compound; space group; method; electron effective mass [m_e]
CsNaGe2Br6; Pm; r2SCAN meta-GGA; 0.58